First-principles data

adsorbate-free W(110) against non-crystalline Si3N4 with 4.3 NH2 and 4.3 NH per square nanometre, initial uptake of HfCl4 after the inhibitor benzenethiol (100 Pa; a full layer wherever it stays), precursor at 10 Pa by transition-state theory on optB88-vdW//r2SCAN+rVV10 (no better than guessing on published processes) (remark: r2SCAN+rVV10 missed its lab check on sticking probabilities; first steps on ideal surfaces, not a film's selectivity; one patch of a glass that a learned potential made; the limits are for a further step that takes 1 s or no time; the slab has a lower form; this approach missed its lab check on selectivity; uptake on Si3N4 may be too high; uptake on W(110) may be too high) -> lower bound on the uptake rate on W(110) relative to that on Si3N4 at 150 °C, as log10 -6.9, lower bound on the uptake rate on W(110) relative to that on Si3N4 at 250 °C, as log10 -9.0, lower bound on the uptake rate on W(110) relative to that on Si3N4 at 350 °C, as log10 4.8, upper limit of log10(R_W(110)/R_Si3N4) for uptake at 150 °C 0.0, upper limit of log10(R_W(110)/R_Si3N4) for uptake at 250 °C 0.0, upper limit of log10(R_W(110)/R_Si3N4) for uptake at 350 °C 15.2